According to LDA, Gd2S3-type Y2O3 [Pnma, orthorhombic] (remark: doubtful: it includes the strain energy of another functional's geometry) has a heat of formation of -3.9 eV atom⁻¹. As measured, Y2O3 (Ia-3) has a formation enthalpy of -1908.5 kJ/mol. At the PBEsol level, orthorhombic PtPd2Ti3Ge2Si [Amm2, orthorhombic] shows a heat of formation of -0.8 eV atom⁻¹. At the AM05 level, ZnCdW2Se8 [P2] (remark: doubtful: it includes the strain energy of another functional's geometry) shows a heat of formation of -0.1 eV atom⁻¹. According to MS0, orthorhombic VTiNb2S2O6 [Amm2, orthorhombic] (remark: doubtful: it includes the strain energy of another functional's geometry) has a heat of formation of -2.3 eV atom⁻¹. According to MS-PBEl, cubic ZnCuLaMg [F-43m, cubic] (remark: doubtful: it includes the strain energy of another functional's geometry) has a heat of formation of -0.2 eV atom⁻¹. At the PBEsol level, tetragonal Pd2PtIrCo4Si4 [I-42m, tetragonal] shows a heat of formation of -0.5 eV atom⁻¹. According to OFR2, CrMo3B4 [Cm] (remark: doubtful: it includes the strain energy of another functional's geometry) has a heat of formation of -0.5 eV atom⁻¹. According to PET-MAD-S 1.6 (machine-learned potential), IrRhGe4 [I41/amd] has a heat of formation of -0.3 eV atom⁻¹. According to HSE06, cubic FeRuZrSc [F-43m, cubic] (remark: doubtful: it includes the strain energy of another functional's geometry) has a heat of formation of -0.3 eV atom⁻¹. According to PET-OMat-S (machine-learned potential), rhombohedral Al3Ga4N7 [R3m, rhombohedral] has a heat of formation of -0.9 eV atom⁻¹. At the SevenNet-l3i5 (machine-learned potential) level, CsPbInBrCl5 [P1] shows a heat of formation of -1.4 eV atom⁻¹. At the PBEsol level, Ti6CrMnIr4 [Amm2] shows a heat of formation of -0.7 eV atom⁻¹. According to PET-OMAD-S (machine-learned potential), orthorhombic Ag3PTe4 [Pmn2_1, orthorhombic] has a heat of formation of 0.1 eV atom⁻¹. According to r2SCAN, HfTe4 [P4/mcc] has a heat of formation of -0.6 eV atom⁻¹. At the r2SCAN level, Pt5Sn [C2/m] shows a heat of formation of -0.2 eV atom⁻¹. At the r2SCAN+D3(BJ) level, a sheet of Ti2SnPtSe8 [C2/m] (1 layer) shows a heat of formation of -0.7 eV atom⁻¹. According to PBEsol, orthorhombic Ga3AlCd4Y4 [Imm2, orthorhombic] has a heat of formation of -0.5 eV atom⁻¹. At the HSE06 level, zircon-type VYbO4 (remark: doubtful: it includes the strain energy of another functional's geometry) shows a heat of formation of -2.7 eV atom⁻¹. At the PBEsol+D3(BJ) level, tetragonal SnAu8 [I4/mmm, tetragonal] (remark: doubtful: it includes the strain energy of another functional's geometry) shows a heat of formation of 0.0 eV atom⁻¹. At the PBEsol level, CsRbPtBi2 [Cmcm] shows a heat of formation of -0.4 eV atom⁻¹. According to r2SCAN, WPd2Pt6 [Immm] has a heat of formation of -0.2 eV atom⁻¹. According to MACE-MPA-0 (machine-learned potential), orthorhombic SnCuNi2 [Pmmm, orthorhombic] has a heat of formation of -0.1 eV atom⁻¹. According to rMS-RPBEl, Hf3C [P6322] has a heat of formation of -0.4 eV atom⁻¹. At the PBEsol+D3(BJ) level, monoclinic Ga4In2SeS5 [Cm, monoclinic] (remark: doubtful: it includes the strain energy of another functional's geometry) shows a heat of formation of -0.6 eV atom⁻¹. At the mBEEF level, tetragonal Al5Co4Ta [P4/mmm, tetragonal] (remark: doubtful: it includes the strain energy of another functional's geometry) shows a heat of formation of -0.6 eV atom⁻¹. At the r2SCAN+rVV10 level, hexagonal In3AgRh2La3 [P-62m, hexagonal] shows a heat of formation of -0.7 eV atom⁻¹. According to r2SCAN, tetragonal ordered PtSe0.5S0.5 [P4_2, tetragonal] has a heat of formation of -0.4 eV atom⁻¹. According to PET-MAD-S 1.6 (machine-learned potential), tetragonal SnZr2 [I4/mmm, tetragonal] has a heat of formation of -0.4 eV atom⁻¹. According to PET-MAD-S 1.6+D3(BJ) (machine-learned potential), monoclinic InHg2Se [C2/m, monoclinic] has a heat of formation of -0.3 eV atom⁻¹. According to rev-vdW-DF2, orthorhombic Al3Zr2Sc [Imma, orthorhombic] (remark: doubtful: it includes the strain energy of another functional's geometry) has a heat of formation of -0.5 eV atom⁻¹. According to r2SCAN+D3(BJ), a 2D sheet of orthorhombic YSI [Pmmn, orthorhombic] (1 layer thick) has a heat of formation of -2.2 eV atom⁻¹. According to PET-OMat-S (machine-learned potential), orthorhombic Sc7Ge2Te2 [Imm2, orthorhombic] has a heat of formation of -0.8 eV atom⁻¹.